Crystal	System	Functional	Remark	Net Ir growth per cycle (400 °C) [atoms/nm²]
thermal ALD of Ir on Ir(111) from IrCl3, then AlH3(N(CH3)3)	doses: 10 Pa for 2 s then 100 Pa for 10 s, with 5 s purges	a mean-field microkinetic model on RPBE//rev-vdW-DF2 (worse than guessing on published processes)	this model missed its lab check; some by-products' volatility is assumed; unlimited, CVD-like growth from an endless supply of gas, off the film's composition, with solid C favoured; the co-reactant alone keeps depositing its own metal	480